DFT results

- Cu2Ga2TeSe3 (C2): SCAN+rVV10 (remark: doubtful: it includes the strain energy of another functional's geometry) alloy formation enthalpy from the I-42d parent compounds CuGaSe2 and CuGaTe2 13.26 meV per atom
- ordered CuGaTe1.5Se0.5 (C2): HSE06 (remark: doubtful: it includes the strain energy of another functional's geometry) alloy formation enthalpy from the I-42d parent compounds CuGaSe2 and CuGaTe2 11.08 meV per atom